Li7Ge2 (space group Cmmm, orthorhombic)
functional: r²SCAN, from the optical spectrum
intraband plasma frequency: 2.47 eV

Ba2Ru2Ge (space group Immm, orthorhombic), wavelength: 633, thickness: 10
functional: PBEsol, from the optical spectrum
intraband plasma frequency: 3.82 eV

CaNiGeH (space group P4/nmm, tetragonal), wavelength: 633, thickness: 10
functional: r²SCAN, from the optical spectrum
intraband plasma frequency: 4.32 eV

thorium monotelluride (space group Fm-3m, cubic)
functional: r²SCAN+rVV10, from the optical spectrum
intraband plasma frequency: 5.30 eV